Calculated properties

r2SCAN with half a core hole gives an O atom (neighbours Ga at 1.84 Å (which has 4 O), Zn at 1.98 Å (4 O), In at 2.17 Å (5 O), Ga at 2.27 Å (5 O)) in amorphous InGaZnO4 of low density (5.53 g/cm³) (defect-free, quenched sample 1, 1 eV broadening, energy scale calibrated to ZnO's measured peak) (remark: such values missed their lab check; a learned potential made the glass) an O K-edge absorption onset at a cross section of 0.25 Mb of 532.37 eV, an O K-edge XAS centroid (528–548 eV) of 539.29 eV, an O K-edge XAS peak position (1st of 3 peaks) of 534.7 eV, an energy position of oxygen K-edge XANES peak 2 of 3 of 538.8 eV and a photon energy at the 3rd of 3 O K-edge absorption maxima of 542.7 eV.